Calculated properties

We ran PBEsol ΔSCF on r2SCAN+rVV10 geometries on a surface Ti atom (bonded to 7 Si, and to F of the adsorbate; 0.2 Å above the adsorbate-free surface's top heavy atom; one of 2 alike) beside reacted XeF2 (split into Xe (on Ti) and 2 × F (on Ti)) on pristine (001) facet of C54-type TiSi₂ (coverage 0.64 × 10¹⁴ cm⁻²) (remark: its lab check passed, but had no case like this; the thin slab distorts; the surface is metastable, as it has a lower form; its calibration, in a metal, may not carry over; other products may be lower) and found that its Ti 2p3/2 core-electron binding energy (CEBE) from E_F on a scale anchored to one measured line is 454.42 eV.